Calculated properties

crystal & space group & functional & result \\
\hline
KNaSnF$_{6}$ & P312, #149 & DD-PBE0 & computed band gap 12.41 eV \\
HfNbTi$_{2}$C$_{4}$ & Cmmm, #65 & HSE03 & density of states N(E) averaged over approximately E$_{F}$ ± 0.2 eV 0.185 states/eV per atom \\
CaICl & C2/m & r2SCAN+D3(BJ) & ΔH$_{f}$ -2.44 eV/atom \\
Pb$_{2}$HgSn$_{3}$S$_{6}$ & C2/m, #12 & PBEsol & volume per atom 24.3 Å^3/atom \\